First-principles data

an isolated pair of neutral Mg and Au atoms, lowest electronic state found, spin-unrestricted / scalar-relativistic PBE0 (remark: unlike r2SCAN's) / N↑ − N↓ at 0.45 Å separation 1
isolated Na⁰–Rh⁰ atom pair, lowest electronic state found, spin-unrestricted / scalar-relativistic CCSD(T) (remark: unlike r2SCAN's) / N↑ − N↓ at 0.25 Å separation 0.00
an isolated pair of neutral Sn and Tl atoms, lowest electronic state found, spin-unrestricted / scalar-relativistic r2SCAN / N↑ − N↓ at 1 Å separation 1 / N↑ − N↓ at 1.1 Å separation 1 / N↑ − N↓ at 1.2 Å separation 1 / N↑ − N↓ at 1.3 Å separation 1 / N↑ − N↓ at 1.4 Å separation 1 / N↑ − N↓ at 1.5 Å separation 1
an isolated pair of neutral Fe and Bi atoms, lowest electronic state found, spin-unrestricted / scalar-relativistic r2SCAN / N↑ − N↓ at 0.8 Å separation 3 / N↑ − N↓ at 0.9 Å separation 3 / N↑ − N↓ at 1 Å separation 1 / N↑ − N↓ at 1.1 Å separation 3 / N↑ − N↓ at 1.2 Å separation 3 / N↑ − N↓ at 1.3 Å separation 1
isolated Cd⁰–La⁰ atom pair, lowest electronic state found, spin-unrestricted / scalar-relativistic r2SCAN / N↑ − N↓ at 0.35 Å separation 3 / N↑ − N↓ at 0.4 Å separation 1 / N↑ − N↓ at 0.45 Å separation 1 / N↑ − N↓ at 0.5 Å separation 1 / N↑ − N↓ at 0.7 Å separation 1 / N↑ − N↓ at 0.8 Å separation 3
isolated F⁰–Ca⁰ atom pair, lowest electronic state found, spin-unrestricted / scalar-relativistic r2SCAN (remark: spin-contaminated, so the true ground state's may differ) / N↑ − N↓ at 0.6 Å separation 1
neutral Al atom interacting with a second neutral Al atom in vacuum, lowest electronic state found, spin-unrestricted / scalar-relativistic r2SCAN / N↑ − N↓ at 1.1 Å separation 2 / N↑ − N↓ at 1.2 Å separation 2 / N↑ − N↓ at 1.3 Å separation 2 / N↑ − N↓ at 1.4 Å separation 2 / N↑ − N↓ at 1.5 Å separation 2 / N↑ − N↓ at 1.6 Å separation 2
an isolated pair of neutral Y and Ag atoms, lowest electronic state found, spin-unrestricted / scalar-relativistic CCSD(T) (remark: unlike r2SCAN's) / N↑ − N↓ at 0.5 Å separation 2 / N↑ − N↓ at 1.8 Å separation 0.00
isolated Be⁰–Mg⁰ atom pair, lowest electronic state found, spin-unrestricted / scalar-relativistic MP2 (remark: unlike r2SCAN's) / N↑ − N↓ at 2 Å separation 0.00
isolated Ti⁰–Bi⁰ atom pair, lowest electronic state found, spin-unrestricted / scalar-relativistic LDA (remark: unlike r2SCAN's) / N↑ − N↓ at 1.8 Å separation 1 / N↑ − N↓ at 2 Å separation 1
an isolated pair of neutral Ge and Ru atoms, lowest electronic state found, spin-unrestricted / scalar-relativistic r2SCAN / N↑ − N↓ at 1.4 Å separation 0.00 / N↑ − N↓ at 1.5 Å separation 2 / N↑ − N↓ at 1.6 Å separation 2 / N↑ − N↓ at 1.8 Å separation 2 / N↑ − N↓ at 2 Å separation 2
isolated V⁰–Co⁰ atom pair, lowest electronic state found, spin-unrestricted / scalar-relativistic r2SCAN / N↑ − N↓ at 1.3 Å separation 2 / N↑ − N↓ at 1.4 Å separation 2 / N↑ − N↓ at 1.5 Å separation 2 / N↑ − N↓ at 1.6 Å separation 2